Calculated properties

Crystal & Space group & Method & net spin moment [μ_B/atom] \\
\hline
Ba1 Bi1 Mg2 Sb1 & P2/m, No. 10 & r²SCAN & 0.00 \\